First-principles data

When CsAcTa2O7 (P4/mmm) is calculated with r²SCAN for the defects, against the other code's G0W0 band edges, the p-type doping limit above the G0W0 VBM is 1.84 eV.
When Li2ZnGeS4 (Pmn21) is calculated with r²SCAN for the defects, against the other code's G0W0 band edges, the p-type doping limit above the G0W0 VBM is 1.53 eV and the depth of the n-type pinning level below the G₀W₀ quasiparticle CBM is 1.10 eV.
We ran r²SCAN for the defects, against the other code's G0W0 band edges on Na2MgNb4O8 (P2/m) and found that its p-type doping limit above the G0W0 VBM is 0.27 eV and its depth of the n-type pinning level below the G₀W₀ quasiparticle CBM is 1.81 eV.
We ran r²SCAN+rVV10 for the defects, against the other code's G0W0 band edges on beta-PbO (Pbcm) and found that its p-type doping limit above the G0W0 VBM is 1.02 eV and its depth of the n-type pinning level below the G₀W₀ quasiparticle CBM is -0.12 eV.
We ran r²SCAN for the defects, against the other code's G0W0 band edges on Ba3SrGa2Sb2O12 (Pn-3m) and found that its p-type doping limit above the G0W0 VBM is 2.12 eV.
When MgSn3O7 (P-1) is calculated with r²SCAN for the defects, against the other code's G0W0 band edges, the p-type doping limit above the G0W0 VBM is 2.28 eV and the depth of the n-type pinning level below the G₀W₀ quasiparticle CBM is -0.58 eV.
When LiMgBN2 (I-4m2) is calculated with r²SCAN+rVV10 for the defects, against the other code's G0W0 band edges, the p-type doping limit above the G0W0 VBM is 2.86 eV and the depth of the n-type pinning level below the G₀W₀ quasiparticle CBM is 0.05 eV.
When RbScTe2 (R-3m) is calculated with r²SCAN+rVV10 for the defects, against the other code's G0W0 band edges, the p-type doping limit above the G0W0 VBM is -0.22 eV and the depth of the n-type pinning level below the G₀W₀ quasiparticle CBM is -0.69 eV.
When MgZn3O4 (Pmn21) is calculated with r²SCAN for the defects, against the other code's G0W0 band edges, the p-type doping limit above the G0W0 VBM is 0.81 eV and the depth of the n-type pinning level below the G₀W₀ quasiparticle CBM is -1.42 eV.
When reedmergnerite (NaSi3BO8) is calculated with r²SCAN+rVV10 for the defects, against the other code's G0W0 band edges, the p-type doping limit above the G0W0 VBM is 3.35 eV and the depth of the n-type pinning level below the G₀W₀ quasiparticle CBM is 1.94 eV.
When Ti4SnO10 (P-1) is calculated with r²SCAN for the defects, against the other code's G0W0 band edges, the p-type doping limit above the G0W0 VBM is 1.60 eV and the depth of the n-type pinning level below the G₀W₀ quasiparticle CBM is 0.17 eV.
We ran r²SCAN for the defects, against the other code's G0W0 band edges on CaHgO2 (R-3m) and found that its p-type doping limit above the G0W0 VBM is 0.24 eV and its depth of the n-type pinning level below the G₀W₀ quasiparticle CBM is 0.21 eV.
When SrBiSbO6 (P312) is calculated with r²SCAN for the defects, against the other code's G0W0 band edges, the p-type doping limit above the G0W0 VBM is 2.09 eV and the depth of the n-type pinning level below the G₀W₀ quasiparticle CBM is -0.64 eV.
When BaIn4O7 (Cmcm) is calculated with r²SCAN for the defects, against the other code's G0W0 band edges, the p-type doping limit above the G0W0 VBM is 1.60 eV and the depth of the n-type pinning level below the G₀W₀ quasiparticle CBM is -1.30 eV.